crystal  symmetry  theory  result
intermetallic CrCoRh2  #47  r²SCAN  formation energy -0.05 eV/atom
Cs3NdCl6 (cesium neodymium chloride)  #57  r²SCAN+rVV10  mean Bader charge (Cs) 0.87 e; mean Bader charge (Nd) 2.14 e; mean Bader charge (Cl) -0.79 e